Calculated properties

- tetragonal Hf3Sr4O10 [I4/mmm], (110) biaxial strain, ε = +0.5%: PBEsol harmonic mean of the directional hole effective masses 1.335 mₑ, energy difference ΔE with respect to the unstrained lattice 0.534 meV/atom, average of the two in-plane principal stresses (tension taken as positive) 1.398 GPa
- trigonal ZnMg5Se3Te3 [P3m1], (11-20) biaxial strain, ε = +1.5%: BLYP harmonic mean of the directional hole effective masses 0.364 mₑ, energy difference ΔE with respect to the unstrained lattice 2.993 meV/atom, average of the two in-plane principal stresses (tension taken as positive) 0.985 GPa
- Ag2SiO3 [P212121]: PBEsol harmonic mean of the directional hole effective masses 1.656 mₑ
- Ca2HfTiO6 [I4/m], at 3 GPa: HSE06 (remark: doubtful) harmonic mean of the directional hole effective masses 0.716 mₑ
- triclinic BaCs2O2 [P-1]: r2SCAN harmonic mean of the directional hole effective masses 2.951 mₑ
- rhombohedral RhNaS2 [R3m]: PBEsol harmonic mean of the directional hole effective masses 1.429 mₑ, modulus of rigidity (Hill average) 28.38 GPa, Hill Young's modulus EH 75.37 GPa, single-crystal elastic constant C11 149.8 GPa, single-crystal elastic constant C12 56.22 GPa
- orthorhombic ordered Al0.25In0.75N [Amm2]: TASK harmonic mean of the directional hole effective masses 0.545 mₑ
- triclinic C30H12S4 [P-1]: rVV10 (remark: doubtful) harmonic mean of the directional hole effective masses 7.030 mₑ
- α-NiMoO4 [C2/m], +2.4% biaxial strain in the (100) plane: r2SCAN+rVV10 (remark: doubtful) harmonic mean of the directional hole effective masses 3.669 mₑ
- monoclinic GeH3BCl5NSi [P21/m], under 2 GPa: rVV10 harmonic mean of the directional hole effective masses 2.022 mₑ
- BaGe2Te3 [P-3m1], on the lattice of BaSn2Te3: r2SCAN (remark: doubtful) harmonic mean of the directional hole effective masses 0.598 mₑ
- Mg2TiGeO6 [C2/m]: PBEsol harmonic mean of the directional hole effective masses 0.974 mₑ
- orthorhombic HfNa2Cs2Se4 [C222], at the lattice parameters of Cs2Ag2HfSe4: r2SCAN harmonic mean of the directional hole effective masses 1.286 mₑ
- rhombohedral H6VO3F3 [R3m]: v2-sregTM harmonic mean of the directional hole effective masses 5.816 mₑ, maximum local spin moment 1.824 μB
- hexagonal MoWSeTe3 [P-6m2]: rev-vdW-DF2 harmonic mean of the directional hole effective masses 0.731 mₑ
- trigonal AlGa4InN6 [P3]: LDA harmonic mean of the directional hole effective masses 0.446 mₑ